Within DD-PBE0 on HSE06 geometries, Ti on the Al site paired with Ca on the Al site in wurtzite aluminum nitride in P63mc (charge -1, spin 1/2, about Cs symmetry, nucleus: Al with 4 N at 1.86 to 1.90 Å, 3.12 Å from the atom with the most spin, mean of 2 alike) is found to have a quadrupole coupling eQVzz/h of ²⁷Al of -2.60 MHz and a net spin on the atom (in its Voronoi cell) of 0.008 electrons.
The Au interstitial in alpha-alumina in R-3c (charge 0, spin 1/2, about C1 symmetry, nucleus: Al with 5 O at 1.77 to 1.99 Å, 2.41 Å from the atom with the most spin) was studied in HSE06 (remark: this charge is never the stable one; the sign means little, as η is near 1), where its quadrupole coupling eQVzz/h of ²⁷Al equals 5.78 MHz and its field-gradient asymmetry η equals 0.93.